Measurements on ZrN (Fm-3m) find a work function of 3.9 eV. At the PBEsol level, the (10-10) face of ZrN (P6<sub>3</sub>/mmc) (11.0 Å film) shows an E<sub>vac</sub> − E<sub>F</sub> of 3.42 eV.

According to PBE, the (11-20) face of AlAg (R-3m) (5.9 Å film) has an E<sub>vac</sub> − E<sub>F</sub> of 3.98 eV.

At the PBE level, the (110) face of Ru<sub>2</sub>CrZr (P4/mmm) (8.9 Å film) shows an E<sub>vac</sub> − E<sub>F</sub> of 4.18 eV.

According to r²SCAN, an isolated sheet of NiFeS<sub>2</sub> (remark: doubtful) has an E<sub>vac</sub> − E<sub>F</sub> of 5.02 eV.

In the lab, NiSi (Pnma) shows a work function of 4.84 eV (approximate value). At the PBEsol level, the (001) face of B20 NiSi (4.5 Å film) shows an E<sub>vac</sub> − E<sub>F</sub> of 4.82 eV.

According to PBE, an isolated sheet of ReTiS<sub>4</sub> (under -0.75% of biaxial strain in its plane) has an E<sub>vac</sub> − E<sub>F</sub> of 5.76 eV.

According to vdW-DF-cx, the (11-20) face of WHfN<sub>2</sub> (P-6m2) (7.3 Å film) has an E<sub>vac</sub> − E<sub>F</sub> of 3.94 eV.

According to PBEsol, the (11-20) face of CuAl (P-6m2) (7.0 Å film) has an E<sub>vac</sub> − E<sub>F</sub> of 4.20 eV.

At the PBE level, the (010) face of MoW<sub>2</sub>Si<sub>6</sub> (Fmmm) (3.9 Å film) shows an E<sub>vac</sub> − E<sub>F</sub> of 4.49 eV.

At the LDA level, the (10-10) face of PbSc<sub>2</sub> (P6<sub>3</sub>/mmc) (13.3 Å film) shows an E<sub>vac</sub> − E<sub>F</sub> of 3.79 eV.

At the PBEsol level, a (001) film of Fe4Ni (about 7 Å thick) shows an E<sub>vac</sub> − E<sub>F</sub> of 3.93 eV.

At the PBE level, the (010) face of PbSnSi<sub>4</sub>Ge<sub>6</sub> (Cm) (18.3 Å film) shows an E<sub>vac</sub> − E<sub>F</sub> of 4.42 eV.

At the PBEsol level, the (11-20) face of WZrN<sub>2</sub> (P-6m2) (7.3 Å film) shows an E<sub>vac</sub> − E<sub>F</sub> of 2.94 eV.

According to PBE, the (100) face of ThCr2Si2-type Co<sub>2</sub>ScSi<sub>2</sub> (3.7 Å film) has an E<sub>vac</sub> − E<sub>F</sub> of 4.51 eV.

According to optB88-vdW, the (110) surface of NbAs (I41md) (3.6 Å film) has an E<sub>vac</sub> − E<sub>F</sub> of 4.37 eV.

At the PBEsol level, the (100) face of PdCoSi<sub>2</sub> (P2<sub>1</sub>) (9.3 Å film) shows an E<sub>vac</sub> − E<sub>F</sub> of 4.68 eV.

According to PBEsol, the (100) face of D022 Pd<sub>3</sub>Nb (5.8 Å film) has an E<sub>vac</sub> − E<sub>F</sub> of 4.67 eV.

At the PBEsol level, a thin film exposing the (100) face of IrTiSi<sub>2</sub> (about 8 Å thick (on the ordered crystal's own axes), with Co for the outermost Ir) shows an E<sub>vac</sub> − E<sub>F</sub> of 4.70 eV.

According to LDA, an isolated sheet of GeSb<sub>2</sub>Se<sub>2</sub>Te<sub>2</sub> (R3m) (2 layers) (remark: doubtful) has an E<sub>vac</sub> − E<sub>F</sub> of 5.02 eV.

According to MS2, the (10-10) face of TiHf<sub>2</sub>CN<sub>2</sub> (P-3m1) (8.3 Å film) has an E<sub>vac</sub> − E<sub>F</sub> of 3.75 eV.

According to optB88-vdW, the (100) face of orthorhombic RuB<sub>2</sub> (4.3 Å film) has an E<sub>vac</sub> − E<sub>F</sub> of 5.13 eV.

According to PBE, the (110) face of orthorhombic NiGe (Pnma) (8.7 Å film) has an E<sub>vac</sub> − E<sub>F</sub> of 4.47 eV.

Experiment gives ZrSi2 (Cmcm) a work function of 3.95 eV. At the r²SCAN level, the (001) surface of ZrSi2 (Cmcm) (7.4 Å film) shows an E<sub>vac</sub> − E<sub>F</sub> of 4.36 eV.

According to RPBE, the (110) face of B2 AlSc (Pm-3m) (11.8 Å film) has an E<sub>vac</sub> − E<sub>F</sub> of 3.66 eV.

At the r²SCAN level, the (010) surface of TaWSi4 (Cmmm) (4.0 Å film) shows an E<sub>vac</sub> − E<sub>F</sub> of 4.49 eV.

According to PBEsol, the (010) face of NiCoGe<sub>2</sub> (Pmc2<sub>1</sub>) (5.9 Å film) has an E<sub>vac</sub> − E<sub>F</sub> of 4.42 eV.

At the r²SCAN level, the (100) face of Ni<sub>2</sub>LaGe<sub>2</sub> (I4/mmm) (8.3 Å film) shows an E<sub>vac</sub> − E<sub>F</sub> of 3.96 eV.

According to PBE, the (10-10) face of CrMo<sub>3</sub>N<sub>4</sub> (P-3m1) (4.9 Å film) (remark: doubtful) has an E<sub>vac</sub> − E<sub>F</sub> of 4.80 eV.

At the r²SCAN level, the (100) face of MnLiAs (P4/nmm) (5.7 Å film) (remark: not the ground state) shows an E<sub>vac</sub> − E<sub>F</sub> of 3.36 eV.

According to PBEsol, the (010) surface of Ta3NbC4 (C2/m) (4.7 Å film) has an E<sub>vac</sub> − E<sub>F</sub> of 4.22 eV.

According to PBE+D3(BJ), an isolated sheet of Mo<sub>3</sub>TiTe<sub>8</sub> (Pm) (2 layers) (remark: doubtful) has an E<sub>vac</sub> − E<sub>F</sub> of 4.85 eV.

At the r2SCAN+SOC level, a thin film exposing the (11-20) face of Ta<sub>2</sub>BP (about 8 Å thick (on the ordered crystal's own axes), with C for the outermost B) shows an E<sub>vac</sub> − E<sub>F</sub> of 4.17 eV.